| crystal | case | method | remark | result |
|---|---|---|---|---|
| amorphous SiO2 with 4.1×10¹⁴ OH/cm² | reaction Mo(MeCp)(CO)2(NO) → Mo(MeCp)(CO)(NO)* + CO (Mo(MeCp)(CO)2(NO) = dicarbonyl(methylcyclopentadienyl)(nitrosyl)molybdenum) at a full inhibitor layer of acetic acid (bound by AcOH + OH* → C2H3O2* + H2O; 3.4 per nm²), 1.45 nm² cell, gas at 10 Pa | transition-state theory on HSE06-D3(BJ)//r2SCAN+rVV10 | not checked against measurements; an unconfirmed saddle; one patch of a glass that a learned potential made; the slab has a lower form; with estimated vibrations | common logarithm of the forward reaction rate coefficient (per second, from the adsorbed state) at 250 °C -7.2 |
| amorphous HfO2 with 6.7×10¹⁴ OH/cm² | HfCl4 adsorbed on a full inhibitor layer of imidazole (bound by imidazole + OH* → C3H3N2* + H2O; 3.3 per nm²), 1.19 nm² cell | transition-state theory on HSE06-D3(BJ)//r2SCAN+rVV10 | not checked against measurements; one patch of a glass that a learned potential made; with estimated vibrations | molecular desorption activation energy from the local Arrhenius slope at 250 °C 2.38 eV; log10 k_des (k_des in s⁻¹) for desorption of the intact molecule at 150 °C -9.9; log10 k_des (k_des in s⁻¹) for desorption of the intact molecule at 250 °C -4.4; log10 k_des (k_des in s⁻¹) for desorption of the intact molecule at 350 °C -0.8 |
| bare Ru(0001) slab | TiI4 adsorbed on a full inhibitor layer of butanethiol (bound by BuSH → C4H9S* + ½ H2; 5.7 per nm²), less one molecule per cell,, 1.57 nm² cell, gas at 10 Pa | transition-state theory on rev-vdW-DF2//r2SCAN+rVV10 | not checked against measurements; the adsorbed precursor is ionized, so this holds only at about one per cell; with estimated vibrations | log10(equilibrium coverage) of the molecularly adsorbed species at 400 °C, as a fraction of sites and with reactions neglected -8.0 |
| a-Al2O3 (7.2 OH/nm²) bearing O-Ru(EtCp)* formed by O-H* + Ru(EtCp)(NC4H4) → O-Ru(EtCp)* + C4H4NH | H2 adsorbed, 1.11 nm² cell | ωB97M-V//r2SCAN+rVV10 | not checked against measurements; one patch of a glass that a learned potential made; the precursor's own reaction is doubtful; the reference surface relaxed to a lower form; the slab has a lower form | molecular adsorption energy (negative if bound) -0.30 eV |